Computed values

[PET-OMAD-S (machine-learned potential)] Pb3Ir2RuSc3 (P-62m): elastic constant C44 = 63.96 GPa, Poisson's ratio (Hill average) = 0.291, longitudinal speed of sound in a polycrystal = 4.080 km/s, transverse speed of sound in a polycrystal = 2.216 km/s, elastic Debye temperature = 276.1 K
[MACE-MPA-0 (machine-learned potential)] Pb4BeS4Te (I4/m): elastic constant C44 = 3.45 GPa, Poisson's ratio (Hill average) = 0.356
[MACE-MPA-0 (machine-learned potential)] Pt3Pd2Co3 (P3m1): elastic constant C44 = 48.46 GPa, Poisson's ratio (Hill average) = 0.344, longitudinal speed of sound in a polycrystal = 4.540 km/s, transverse speed of sound in a polycrystal = 2.211 km/s, elastic Debye temperature = 305.6 K
[SevenNet-l3i5 (machine-learned potential)] HfSc2MgO6 (P-6m2): elastic constant C44 = 61.69 GPa, Poisson's ratio (Hill average) = 0.419
[MACE-MPA-0 (machine-learned potential)] Ti3LuN4 (P63/mmc): elastic constant C44 = 169.7 GPa, Poisson's ratio (Hill average) = 0.232, longitudinal speed of sound in a polycrystal = 7.924 km/s, transverse speed of sound in a polycrystal = 4.683 km/s, elastic Debye temperature = 708.6 K
[DFT-r2SCAN] Co2PtPd (P4/mmm): elastic constant C44 = 107.2 GPa, largest spin moment on one atom = 2.163 μB, orbital moment of the most magnetic element = 0.103 μB
[PET-OMat-S (machine-learned potential)] Al4Ni5W (P4/mmm): elastic constant C44 = 133.7 GPa, Poisson's ratio (Hill average) = 0.319, longitudinal speed of sound in a polycrystal = 5.877 km/s, transverse speed of sound in a polycrystal = 3.028 km/s, elastic Debye temperature = 438.0 K
[MACE-MPA-0 (machine-learned potential)] RuSr2S4 (I4/mmm): elastic constant C44 = 19.74 GPa, Poisson's ratio (Hill average) = 0.391, longitudinal speed of sound in a polycrystal = 4.580 km/s, transverse speed of sound in a polycrystal = 1.938 km/s, elastic Debye temperature = 227.2 K
[MACE-MPA-0 (machine-learned potential)] Pb2ZnRh4Fe (P4/mmm): elastic constant C44 = 60.15 GPa, Poisson's ratio (Hill average) = 0.394, longitudinal speed of sound in a polycrystal = 4.014 km/s, transverse speed of sound in a polycrystal = 1.677 km/s, elastic Debye temperature = 223.3 K
[PET-OMat-S (machine-learned potential)] ordered LaNiSn0.5Si0.5P (P4mm): elastic constant C44 = 30.13 GPa, Poisson's ratio (Hill average) = 0.289, longitudinal speed of sound in a polycrystal = 4.650 km/s, transverse speed of sound in a polycrystal = 2.534 km/s, elastic Debye temperature = 306.2 K
[PET-OMat-S (machine-learned potential)] AlW4GeC2 (P-6m2): elastic constant C44 = 88.02 GPa, Poisson's ratio (Hill average) = 0.336, longitudinal speed of sound in a polycrystal = 4.820 km/s, transverse speed of sound in a polycrystal = 2.395 km/s, elastic Debye temperature = 336.1 K
[SevenNet-l3i5 (machine-learned potential)] InNi2Pd (I-4m2): elastic constant C44 = 58.74 GPa, Poisson's ratio (Hill average) = 0.386, longitudinal speed of sound in a polycrystal = 4.354 km/s, transverse speed of sound in a polycrystal = 1.875 km/s, elastic Debye temperature = 258.8 K
[PET-OMat-S (machine-learned potential)] Al3Fe3Si (R-3m): elastic constant C44 = 90.97 GPa, Poisson's ratio (Hill average) = 0.251, longitudinal speed of sound in a polycrystal = 7.660 km/s, transverse speed of sound in a polycrystal = 4.416 km/s, elastic Debye temperature = 626.4 K
[PET-OMAD-S (machine-learned potential)] YPd2Al3 (P6/mmm): elastic constant C44 = 65.80 GPa, Poisson's ratio (Hill average) = 0.258, longitudinal speed of sound in a polycrystal = 5.653 km/s, transverse speed of sound in a polycrystal = 3.229 km/s, elastic Debye temperature = 413.9 K
[EAM (force field)] MgPd5 (P-62m): elastic constant C44 = 27.96 GPa, Poisson's ratio (Hill average) = 0.397, longitudinal speed of sound in a polycrystal = 4.487 km/s, transverse speed of sound in a polycrystal = 1.854 km/s, elastic Debye temperature = 249.7 K
[MACE-MPA-0 (machine-learned potential)] Cd3Be2SSe4 (R3m): elastic constant C44 = 13.66 GPa, Poisson's ratio (Hill average) = 0.350, longitudinal speed of sound in a polycrystal = 4.061 km/s, transverse speed of sound in a polycrystal = 1.950 km/s, elastic Debye temperature = 226.8 K
[PET-OMat-S (machine-learned potential)] ordered Si0.5Sn0.5 (P3m1): elastic constant C44 = 31.33 GPa, Poisson's ratio (Hill average) = 0.225, Vickers hardness (empirical estimate) = 5.301 GPa, longitudinal speed of sound in a polycrystal = 4.761 km/s, transverse speed of sound in a polycrystal = 2.836 km/s, elastic Debye temperature = 308.1 K
[PET-OMAD-S (machine-learned potential)] TiW3S6Se2 (R-3m): elastic constant C44 = 43.12 GPa, Poisson's ratio (Hill average) = 0.274, longitudinal speed of sound in a polycrystal = 4.148 km/s, transverse speed of sound in a polycrystal = 2.314 km/s, elastic Debye temperature = 293.7 K
[SevenNet-l3i5 (machine-learned potential)] Ag5Y2Si2 (P4/mmm), on the lattice of Y2Pd5Si2: elastic constant C44 = 44.11 GPa, Poisson's ratio (Hill average) = 0.360, longitudinal speed of sound in a polycrystal = 4.768 km/s, transverse speed of sound in a polycrystal = 2.228 km/s, elastic Debye temperature = 286.9 K
[PET-OMat-S (machine-learned potential)] Sn4HgSe5 (I4/mmm): elastic constant C44 = 8.42 GPa, Poisson's ratio (Hill average) = 0.323, longitudinal speed of sound in a polycrystal = 3.245 km/s, transverse speed of sound in a polycrystal = 1.661 km/s, elastic Debye temperature = 184.1 K
[DFT-r2SCAN] Bi2MgO6 (P-421m): elastic constant C44 = 51.90 GPa, Poisson's ratio (Hill average) = 0.309
[PET-MAD-S 1.6+D3(BJ) (machine-learned potential)] Cu3FrS2 (P-3m1) (remark: doubtful: it relaxed to a cell whose proportions differ from the given one's by over 8%): elastic constant C44 = 15.41 GPa, Poisson's ratio (Hill average) = 0.316, longitudinal speed of sound in a polycrystal = 2.252 km/s, transverse speed of sound in a polycrystal = 1.168 km/s, elastic Debye temperature = 129.5 K
[PET-OMat-S (machine-learned potential)] Pt3IrZr2Si4 (P-4m2): elastic constant C44 = 59.38 GPa, Poisson's ratio (Hill average) = 0.352, longitudinal speed of sound in a polycrystal = 4.951 km/s, transverse speed of sound in a polycrystal = 2.363 km/s, elastic Debye temperature = 312.8 K
[SevenNet-0 (machine-learned potential)] CdScCsF6 (P312): elastic constant C44 = 10.05 GPa, Poisson's ratio (Hill average) = 0.329, longitudinal speed of sound in a polycrystal = 3.324 km/s, transverse speed of sound in a polycrystal = 1.679 km/s, elastic Debye temperature = 202.5 K
[PET-OMat-S (machine-learned potential)] NiRh3 (P63/mmc): elastic constant C44 = 61.77 GPa, Poisson's ratio (Hill average) = 0.330, longitudinal speed of sound in a polycrystal = 5.460 km/s, transverse speed of sound in a polycrystal = 2.750 km/s, elastic Debye temperature = 386.5 K
[PET-OMat-S (machine-learned potential)] Ti4VN4 (I4/m): elastic constant C44 = 133.3 GPa, Poisson's ratio (Hill average) = 0.250, longitudinal speed of sound in a polycrystal = 8.919 km/s, transverse speed of sound in a polycrystal = 5.151 km/s, elastic Debye temperature = 781.8 K
[EAM (force field)] AuPd6Fe (P4/mmm): elastic constant C44 = 71.10 GPa, Poisson's ratio (Hill average) = 0.381, longitudinal speed of sound in a polycrystal = 4.481 km/s, transverse speed of sound in a polycrystal = 1.962 km/s, elastic Debye temperature = 269.6 K
[MACE-MPA-0 (machine-learned potential)] Ni5Ag4 (I4/mmm): elastic constant C44 = 59.15 GPa, Poisson's ratio (Hill average) = 0.351, longitudinal speed of sound in a polycrystal = 4.178 km/s, transverse speed of sound in a polycrystal = 2.002 km/s, elastic Debye temperature = 277.6 K
[PET-MAD-S 1.6 (machine-learned potential)] SnSrF6 (R-3) (remark: doubtful: it relaxed to a cell whose proportions differ from the given one's by over 8%): elastic constant C44 = 15.19 GPa, Poisson's ratio (Hill average) = 0.064, longitudinal speed of sound in a polycrystal = 2.120 km/s, transverse speed of sound in a polycrystal = 1.447 km/s, elastic Debye temperature = 178.6 K
[EAM (force field)] CuPt4Co3 (P4/mmm): elastic constant C44 = 93.45 GPa, Poisson's ratio (Hill average) = 0.371, longitudinal speed of sound in a polycrystal = 4.331 km/s, transverse speed of sound in a polycrystal = 1.958 km/s, elastic Debye temperature = 280.6 K
[DFT-PBEsol] europium hexaboride (Pm-3m): elastic constant C44 = 61.67 GPa, largest spin moment on one atom = 6.469 μB, Poisson's ratio (Hill average) = 0.229, longitudinal speed of sound in a polycrystal = 7.672 km/s, transverse speed of sound in a polycrystal = 4.550 km/s, elastic Debye temperature = 695.6 K [expt.: C44 = 60 GPa (single crystal, 200 K, ultrasonic), Debye temperature = 735 K]
[PET-MAD-S 1.6 (machine-learned potential)] Ga5PdRu4 (P4/mmm): elastic constant C44 = 76.64 GPa, Poisson's ratio (Hill average) = 0.310, longitudinal speed of sound in a polycrystal = 5.171 km/s, transverse speed of sound in a polycrystal = 2.713 km/s, elastic Debye temperature = 378.1 K